Simulation summary

compound; symmetry; case; theory; remark; γ_surf [J/m²]
triclinic (B4P5H20)(BF4); P1, No. 1; (101) facet; DFT-r2SCAN; -; 0.13
ClO3F; R3m; (11-23) surface; r²SCAN+rVV10; -; 0.07
rhombohedral ordered Co2Sn1.5Ge1.5Te3; R-3, No. 148; (31-42) facet, non-spin-polarized; DFT-r2SCAN; -; 0.84
orthorhombic TaPt2; Immm, No. 71; (010) facet; DFT-r2SCAN; -; 2.44
Cu3Ge5P6; I-43m; (111) surface; r²SCAN+rVV10; may be polar; 1.13
GaAl4Sb5; Imm2; (152) surface; r²SCAN+rVV10; -; 0.75
rhombohedral Al7Si2P7; R3m, No. 160; (21-31) facet; DFT-r2SCAN; may be polar; 1.22
tetragonal BeI2 (beryllium diiodide); I4_1/acd, No. 142; (110) facet; r²SCAN+rVV10; -; 0.25
rhombohedral NaLiYScSeS3; R3m, No. 160; (10-17) facet; DFT-r2SCAN; -; 0.50
orthorhombic Mo6B5; Amm2, No. 38; (311) facet; DFT-PBEsol; -; 3.11
hexagonal TaReP2; P-6m2, No. 187; (10-11) facet; DFT-r2SCAN; -; 1.69
orthorhombic Ag2AuCrS4; Pbam, No. 55; (110) facet; DFT-r2SCAN; -; 0.43
rhombohedral Li2In3Sn3; R-3m, No. 166; (01-12) facet; DFT-r2SCAN; -; 0.53
CrSi12As6; R-3; (10-11) surface; DFT-r2SCAN; -; 0.52
tetragonal ordered Cd0.5Zn0.5I2; I4_1cd, No. 110; (101) facet; DFT-r2SCAN; may be polar; 0.15
orthorhombic Sr3As4; Fdd2, No. 43; (010) facet; r²SCAN+rVV10; -; 0.68
tetragonal Ag2BiNi2V3O12; I4_1/acd, No. 142; (001) facet; r²SCAN+U; may be polar; 0.99
BaSr3In6Ga2Ge15; R3; (01-12) surface; DFT-r2SCAN; may be polar; 0.72
hexagonal K3Ta3O6(BO3)2; P-62m, No. 189; (0001) facet; DFT-r2SCAN; -; 1.00
HfSnO4; Pmmm; (100) surface; DFT-r2SCAN; -; 1.35
Ti4ON4; I4/m; (100) surface; DFT-r2SCAN; -; 1.41
NiGe4As2; Pnma; (211) surface, no spin; DFT-r2SCAN; -; 0.60
ScIn5O8; R-3m; (0001) surface; r²SCAN+rVV10; perhaps lowered by a distortion; 1.02
TiVO3; R3c; (11-20) surface; r²SCAN+U; -; 1.64
cubic Ta2VRh; Fm-3m, No. 225; (110) facet; DFT-r2SCAN; -; 2.65
rhombohedral Co2Sn3Te3; R-3, No. 148; (02-21) facet, non-spin-polarized; DFT-r2SCAN; may be polar; 0.69
hexagonal Cu7Ge2; P-62m, No. 189; (30-32) facet; DFT-PBEsol; -; 1.14
cubic Mg3N2 (trimagnesium dinitride); Ia-3, No. 206; (111) facet; DFT-r2SCAN; -; 1.24
Cs2Nb(O2)F5; Fmm2; (331) surface; r²SCAN+rVV10; -; 0.17
tetragonal ErNiZnSi2; P4/nmm, No. 129; (111) facet, non-spin-polarized; DFT-r2SCAN; -; 1.46
HgZn10Tl; I41/amd; (210) surface; DFT-PBEsol; -; 0.68
tetragonal Ga2BiSb; I-42d, No. 122; (110) facet; r²SCAN+rVV10; -; 0.60